DFT results

[ωB97M-V/C-PCM//B3LYP-D4] the aqueous cleavage of the Si-Si bond of SiH2(NH2)-SiH3 (a cluster model of silicon-rich nitride) by OH⁻, 3 further explicit waters, etchant at 1 mol/L, associative path (remark: this method missed its lab check): Gibbs energy barrier at 25 °C (largest rise from the reactants or any minimum reached first) = 39.9 kJ/mol, log10 of the Eyring rate per bond in s⁻¹ (25 °C, 1 mol/L of etchant) = 5.8
[TASK] Si dangling-bond center (•Si≡N3) with its Si replaced by As near the interface between SiO₂ and the underlying Si₃N₄, 6.8 Å into the amorphous Si3N4 from interface 1 (remark: one site in one model; one charge is only metastable; the glass itself may hold the carrier; the same calculation in HSE06 missed its lab check): transition level above valence band of amorphous Si3N4 (+2/0) = -0.05 eV, transition level above valence band of amorphous Si3N4 (+1/0) = -0.30 eV
[DFT-PBEsol] a single Zn adatom on Cu(111) (remark: the same calculation in r2SCAN+rVV10 missed its lab check on barriers): hopping diffusion barrier in the easiest direction = 0.055 eV
[HSE06 on r2SCAN geometries] a-InGaZnO (In:Ga:Zn = 2:1:3), Ga atom (bonded to 4 O; 3.48 Å from the defect) at interstitial H (charge -1; as H on metal; nearest metals Zn at 1.7 Å, Zn at 1.8 Å, Zn at 1.9 Å, Ga at 3.5 Å and In at 3.5 Å) (remark: such values missed their lab check; a learned potential made the glass; usually not the lowest form at this charge; includes a lasting rearrangement of the glass): quadrupole coupling C_Q of ⁷¹Ga = 16.3 MHz